Simulation summary

We ran PET-MAD-S 1.6 (machine-learned potential) on LaPtAuAl2 (P4/nmm) and found that its lowest optical phonon at the zone centre (negative if imaginary) is 46.24 cm⁻¹.

We ran PET-OMAD-S (machine-learned potential) on In4AlPBi4 (Imm2) and found that its lowest optical phonon at the zone centre (negative if imaginary) is 18.29 cm⁻¹.

When AlB3NP3 (Pm) is calculated with GFN1-xTB (tight binding), the lowest optical phonon at the zone centre (negative if imaginary) is -445.4 cm⁻¹.

We ran DFT-r2SCAN on MoCo4Pt (F-43m) (remark: doubtful) and found that its lowest optical phonon at the zone centre (negative if imaginary) is -247.0 cm⁻¹.

When Ag12Sn2BiPb (I4/mmm) is calculated with MACE-MPA-0 (machine-learned potential), the lowest optical phonon at the zone centre (negative if imaginary) is 34.67 cm⁻¹.

When Al7Mo6 (R-3m) is calculated with EAM (force field) (remark: doubtful: it relaxed to a cell whose proportions differ from the given one's by over 8%), the lowest optical phonon at the zone centre (negative if imaginary) is 87.38 cm⁻¹.

We ran SevenNet-0 (machine-learned potential) on AgGaBa2O4 (P4/mmm) and found that its lowest optical phonon at the zone centre (negative if imaginary) is 69.64 cm⁻¹.

When SnInCo2Ir2Hf2 (P-4m2) is calculated with PET-OMat-S (machine-learned potential), the lowest optical phonon at the zone centre (negative if imaginary) is 85.18 cm⁻¹.

When AlScO3 (P63/mmc) is calculated with MACE-MPA-0 (machine-learned potential), the lowest optical phonon at the zone centre (negative if imaginary) is -95.48 cm⁻¹.

We ran PET-MAD-S 1.6+D3(BJ) (machine-learned potential) on CO2-III (Cmce) (+0.75% biaxial strain in the (010) plane) and found that its lowest optical phonon at the zone centre (negative if imaginary) is 55.67 cm⁻¹.

We ran MACE-MPA-0 (machine-learned potential) on FeCoIn (I4mm) and found that its lowest optical phonon at the zone centre (negative if imaginary) is 126.5 cm⁻¹.

We ran DFT-PBEsol on Pt2Nb (Fd-3m) and found that its lowest optical phonon at the zone centre (negative if imaginary) is -68.85 cm⁻¹.

We ran PET-OMat-S (machine-learned potential) on AuInS (R-3m) and found that its lowest optical phonon at the zone centre (negative if imaginary) is -55.25 cm⁻¹.

We ran rVV10 on C38H40Cl6N6O2S2 (P-1) and found that its lowest optical phonon at the zone centre (negative if imaginary) is 34.00 cm⁻¹.

We ran MACE-MPA-0 (machine-learned potential) on ZnFeTa2 (P4/mmm) and found that its lowest optical phonon at the zone centre (negative if imaginary) is 64.77 cm⁻¹.

We ran SevenNet-l3i5 (machine-learned potential) on Mo5Hf (Cmmm) and found that its lowest optical phonon at the zone centre (negative if imaginary) is 102.2 cm⁻¹.